{"formula": "Cl at the grain boundary of a Σ13 (431)[-111] symmetric tilt bicrystal of bcc Mo", "case": "interstitial segregant, 0.99 atoms/nm² of boundary", "xc": "r2SCAN + Landauer transport", "remark": "this method missed its lab check on pure metals' clean boundaries; may not be converged", "segregation-induced change in GB specific resistance [fΩ m²]": 0.073, "RA product [fΩ m²]": 0.884, "mean electron reflection probability [%]": 51.2, "specific Landauer conductance (per unit area) [×10¹⁵ S/m²]": 0.5788}
{"formula": "the gas-phase dissociation In(CH2tBu)Cl2⁺ → In(CH2tBu)Cl + Cl⁺", "xc": "ωB97M-V//ωB97X-D3(BJ)", "remark": "not checked against measurements; the ion is at best metastable", "reaction energy for dissociation at 0 K [eV]": 7.83}
{"formula": "amorphous silicon oxycarbide with 9% C and no H (modelled as Si42C10O64)", "case": "reaction Si-C + H2 → Si-H + H-C of one molecule with one Si-C bond, at one 2.05 Å bond picked for a low transition state, with the attacked Si bonded to 2 O and 2 C, and the leaving C to 4 Si at angles of 100°, 101° and 113° to the bond", "xc": "transition-state theory on r2SCAN+rVV10", "remark": "not checked against measurements; the glass is a bond-switching model; other bonds change too; no tunnelling or back reaction", "log10 prefactor (s⁻¹, incl. ZPE term, 25 °C)": 7.7, "log10 of the first-order rate constant in s⁻¹ at 400 °C for a molecule adjacent to the bond": -3.6, "log10 of the reaction rate per bond in s⁻¹ at 400 °C, in equilibrium with the gas at 1 bar": -5.1, "log10 prefactor (s⁻¹, incl. ZPE term, 400 °C)": 8.0, "log10 of the first-order rate constant in s⁻¹ at 900 °C for a molecule adjacent to the bond": 1.3, "log10 of the reaction rate per bond in s⁻¹ at 900 °C, in equilibrium with the gas at 1 bar": -0.2}
{"formula": "AlN(10-10), with one NH2 on each top Al and one H on each top N", "case": "band of the rock of CH3 bonded to N (the highest in wavenumber of 3 such; 3 modes per cell) at the reacting site after the step N-H* + Hf(NMe2)4 → N-Hf(NMe2)3* + HNMe2, 0.9 nm² cell", "xc": "PBEsol", "remark": "not checked against measurements; the product may have lower forms; rough, from few k-points", "IR band intensity per simulation cell (sum over both field directions parallel to the surface) [km/mol]": 170}
{"formula": "an isolated pair of neutral Kr and Sb atoms", "case": "lowest electronic state found, positive if the Sb end is positive", "xc": "scalar-relativistic r2SCAN", "dipole moment function μ(R) at R = 2.2 Å [D]": -3.54, "dipole moment function μ(R) at R = 2.4 Å [D]": -3.03, "dipole moment function μ(R) at R = 2.6 Å [D]": -2.09, "dipole moment function μ(R) at R = 2.8 Å [D]": -1.56, "dipole moment function μ(R) at R = 3 Å [D]": -1.12, "dipole moment function μ(R) at R = 3.25 Å [D]": -0.71}
{"formula": "the gas-phase ion-pair formation e⁻ + c-Si5H10 → H9Si5⁺ (SMILES [SiH]1[SiH2][SiH2][SiH2][SiH2]1) + H⁻ + e⁻", "case": "parent molecule: cyclopentasilane", "xc": "PBE0-D3(BJ)//ωB97X-D3(BJ)", "remark": "not checked against measurements", "E_th (thermochemical, 0 K) [eV]": 9.62}
{"formula": "gas-phase dissociative ionization e⁻ + Ru(Me-amd)(CO) → Ru(Me-amd) + CO⁺ + 2 e⁻", "case": "Me-amd: N,N'-dimethylacetamidinato", "xc": "PBE0-D3(BJ)//ωB97X-D3(BJ)", "remark": "not checked against measurements; a ground state's spin is unsure", "E_th (thermochemical, 0 K) [eV]": 16.78}
{"formula": "the reaction HCOOH* → HCOO* + H* on Rh(111) precovered with 9.9 CO per nm²", "case": "1.01 nm² cell", "xc": "r2SCAN+rVV10//rev-vdW-DF2", "remark": "the same calculation in rev-vdW-DF2 missed its lab check on clean surfaces' barriers; the barrier may be too high, as the path starts above the reactants' lowest state; the slab's lower magnetic state isn't used; the clean surface's value is doubtful", "ΔΔE_TS (covered − clean, each vs. gas phase) [eV]": 0.37}
{"formula": "Ga-substituted wurtzite Al0.75Sc0.25N (8.33% cation-site substitution)", "case": "biaxially strained (-2%) (0001) film, single Al32Sc12Ga4N48 SQS, coherent polarization reversal through the layered hexagonal phase", "xc": "r2SCAN+rVV10", "remark": "not checked against measurements", "activation barrier for ferroelectric switching [meV per formula unit]": 463.5, "E_reversed − E_initial (dopants fixed in place) [meV per formula unit]": 5.6}
{"formula": "p(2×2)-O/Ir(111) (0.25 ML, fcc hollow)", "case": "C atom (in C14H17Ru; bonded to H, 2 C and Ru; one of 8 alike) of the adsorbed product of the step Ru(EtCp)2 → C14H17Ru* + H* (Ru(EtCp)2 dissociates at a C-H bond of an ethyl's CH3), 0.98 nm⁻² coverage", "xc": "r2SCAN+rVV10", "remark": "the product may have lower forms", "C–H bond length [Å]": 1.08, "C-C bond distance [Å]": 1.43, "C–Ru bond length [Å]": 2.18, "height h above the top non-H atom of the adsorbate-free slab [Å]": 4.1}
{"formula": "W at the Σ5 (310)[001] symmetric tilt grain boundary in fcc Cu", "case": "1.24 solute atoms per nm²", "xc": "PBEsol", "remark": "the same calculation in r2SCAN missed its lab check", "ΔE_seg of the lowest-energy segregation site vs. the most stable bulk Cu site (negative = favourable) [eV]": -0.72}
{"formula": "freestanding anatase (I41/amd) TiO2 (101) slab with 4 cation layers", "case": "1 adsorbed H2O per face in a 2×1 cell (39 Å²)", "xc": "r2SCAN+rVV10", "remark": "the same calculation in HSE06 missed its lab check; sensitive to the arrangement of H; the k-mesh can miss a band edge", "E_vac − E_VBM(bulk) averaged over both surfaces [eV]": 7.19}